Computed values

crystal, symmetry, case, theory, remark, energy of substitution [eV]
pentatitanium trisilicide (Ti₅Si₃), "P6₃/mcm, no. 193", "Co replacing Si, 1 in 12", LDA, doubtful: it includes the strain energy of another functional's geometry, 2.06
AgBa₂O₃, "Immm, no. 71", "Cl replacing O (next to 2 Ag), 1 in 15", PBEsol, -, 1.36
La3InO6, Cmc21, "Pb substituting for In, 1 in 4", PBEsol, -, 1.93
plattnerite (lead(IV) oxide), -, "Sr replacing Pb, 1 in 8", rSCAN, doubtful: it includes the strain energy of another functional's geometry, 0.06
Pb₇STe₆, "P1̄, no. 2", "Al replacing Pb (site 4 of 4), 1 in 14", r2SCAN, -, 0.47
copper barium tin selenide (BaCu₂SnSe₄), "Ama2, no. 40", "vanadium replacing Sn, 1 in 4", vdW-DF2, doubtful: it includes the strain energy of another functional's geometry, -0.81
α-tungsten, -, "substitutional Li dopant, 1 in 32", PBEsol, -, 1.47
MoV₄Zr, "F4̄3m, no. 216", "Cr replacing vanadium, 1 in 16", r2SCAN, -, 0.02
Al₆Ge₅, "R3̄c, no. 167", "Sb replacing Ge (6-fold site), 1 in 30", PBEsol+D3(BJ), doubtful: it includes the strain energy of another functional's geometry, 0.62
Al₅NiTi, "R3m, no. 160", "Hf replacing Ti, 1 in 4", r2SCAN+SOC, -, 0.33
orthorhombic Ba2SiO4, Pnma, "B substituting for Si, 1 in 4", MS-PBEl, doubtful: it includes the strain energy of another functional's geometry, 3.64
CrLiK₂F₆, "Fm3̄m, no. 225", "Pt replacing Cr, 1 in 4", OFR2, doubtful: it includes the strain energy of another functional's geometry, 6.98
Sn₄CuTi, "P4/mcc, no. 124", "Zr replacing Ti, 1 in 4", r2SCAN, -, 0.00
stannite CZGS, "I4̄2m, no. 121", "Bi replacing Cu, 1 in 10", r2SCAN+D3(BJ)-ATM+SOC, doubtful: it includes the strain energy of another functional's geometry, 3.88
InAl2P3, P3m1, "Ge substituting for Al (site 4 of 4), 1 in 16", LAK, doubtful: it includes the strain energy of another functional's geometry, 2.22
LaSc2Rh9, C2/m, "Co substituting for Rh (12-fold site), 1 in 27", r2SCAN, doubtful: it includes the strain energy of another functional's geometry, 0.43
Pb₆S₅Se, "Pmmm, no. 47", "As replacing S (site 3 of 3), 1 in 10", r2SCAN, -, 1.84
Au5Sn, R32, "Lu substituting for Au (next to 10 Au and 2 Sn), 1 in 20", N12, doubtful: it includes the strain energy of another functional's geometry, -1.78
Cs3MnH5, I4/mcm, "K substituting for Cs (8-fold site), 1 in 12", PET-OMat-S+D3(BJ) (machine-learned potential), -, 0.09
NbW3S5Te3, P3m1, "P substituting for S (site 3 of 5), 1 in 15", r2SCAN+D3(BJ), -, 1.39
wurtzite-stannite SnHgAg₂Se₄, -, "In replacing Ag, 1 in 8", TM, doubtful: it includes the strain energy of another functional's geometry, -0.28
antiperovskite tetracobalt nitride, -, "C replacing N, 1 in 8", rMS-RPBEl, doubtful: it includes the strain energy of another functional's geometry, 0.43
AlZn₃Ag₄Ca₂, "C222, no. 21", "Ga replacing Zn (8-fold site), 1 in 9", PET-OMat-S (machine-learned potential), -, -0.12
NiPdGe, "P4/nmm, no. 129", "Cr replacing Ge, 1 in 8", LDA, doubtful: it includes the strain energy of another functional's geometry, 3.15